Computed values

Ni₂Rh (Cmcm); DFT-r2SCAN; imaginary part of the dielectric constant due to interband transitions at 0.5 eV 80; imaginary part of the dielectric constant due to interband transitions at 0.75 eV 72; imaginary part of the dielectric constant due to interband transitions at 1 eV 57; imaginary part of the dielectric constant due to interband transitions at 1.25 eV 50; imaginary part of the dielectric constant due to interband transitions at 1.5 eV 41; imaginary part of the dielectric constant due to interband transitions at 2 eV 29
LaPd₄Sc₂Zn (R3̄m); DFT-r2SCAN; imaginary part of the dielectric constant due to interband transitions at 0.5 eV 77; imaginary part of the dielectric constant due to interband transitions at 0.75 eV 71; imaginary part of the dielectric constant due to interband transitions at 1 eV 55; imaginary part of the dielectric constant due to interband transitions at 1.25 eV 31; imaginary part of the dielectric constant due to interband transitions at 1.5 eV 18; imaginary part of the dielectric constant due to interband transitions at 2 eV 7.5
ordered FeCoNiGa₀.₅Al₀.₅ (P4̄m2); DFT-r2SCAN; imaginary part of the dielectric constant due to interband transitions at 0.5 eV 13; imaginary part of the dielectric constant due to interband transitions at 0.75 eV 3.7; imaginary part of the dielectric constant due to interband transitions at 1 eV 1.6; imaginary part of the dielectric constant due to interband transitions at 1.25 eV 5.4; imaginary part of the dielectric constant due to interband transitions at 1.5 eV 12; imaginary part of the dielectric constant due to interband transitions at 2 eV 17
BCuPt₆Y₂ (R3̄m); DFT-r2SCAN; imaginary part of the dielectric constant due to interband transitions at 3 eV 12; imaginary part of the dielectric constant due to interband transitions at 5 eV 7.4
δ-InNi (Pm3̄m); DFT-r2SCAN; imaginary part of the dielectric constant due to interband transitions at 3 eV 6.7; imaginary part of the dielectric constant due to interband transitions at 5 eV 17
Ir2Al8Ge (C2/m); DFT-r2SCAN; imaginary part of the dielectric constant due to interband transitions at 0.5 eV 25; imaginary part of the dielectric constant due to interband transitions at 0.75 eV 25; imaginary part of the dielectric constant due to interband transitions at 1 eV 18; imaginary part of the dielectric constant due to interband transitions at 1.25 eV 18; imaginary part of the dielectric constant due to interband transitions at 1.5 eV 21; imaginary part of the dielectric constant due to interband transitions at 2 eV 28
eta-Ni₂OTi₄; DFT-r2SCAN; imaginary part of the dielectric constant due to interband transitions at 0.5 eV 56; imaginary part of the dielectric constant due to interband transitions at 0.75 eV 40; imaginary part of the dielectric constant due to interband transitions at 1 eV 34; imaginary part of the dielectric constant due to interband transitions at 1.25 eV 30; imaginary part of the dielectric constant due to interband transitions at 1.5 eV 22; imaginary part of the dielectric constant due to interband transitions at 2 eV 19
Zr6IrP2 (P-62m); DFT-r2SCAN; imaginary part of the dielectric constant due to interband transitions at 0.5 eV 72; imaginary part of the dielectric constant due to interband transitions at 0.75 eV 50; imaginary part of the dielectric constant due to interband transitions at 1 eV 36; imaginary part of the dielectric constant due to interband transitions at 1.25 eV 33; imaginary part of the dielectric constant due to interband transitions at 1.5 eV 31; imaginary part of the dielectric constant due to interband transitions at 2 eV 23
BaGa₂Ni₂ (Fddd); DFT-r2SCAN; imaginary part of the dielectric constant due to interband transitions at 3 eV 7.5; imaginary part of the dielectric constant due to interband transitions at 5 eV 5.6
Ga₂NiSc₄Zn (R3̄m); DFT-r2SCAN; imaginary part of the dielectric constant due to interband transitions at 0.5 eV 58; imaginary part of the dielectric constant due to interband transitions at 0.75 eV 25; imaginary part of the dielectric constant due to interband transitions at 1 eV 13; imaginary part of the dielectric constant due to interband transitions at 1.25 eV 15; imaginary part of the dielectric constant due to interband transitions at 1.5 eV 17; imaginary part of the dielectric constant due to interband transitions at 2 eV 18
Ag₄CaPd (F4̄3m); DFT-r2SCAN; imaginary part of the dielectric constant due to interband transitions at 3 eV 7.8; imaginary part of the dielectric constant due to interband transitions at 5 eV 5.4
Zr4InAlC2 (P-6m2); DFT-r2SCAN; imaginary part of the dielectric constant due to interband transitions at 3 eV 13; imaginary part of the dielectric constant due to interband transitions at 5 eV 11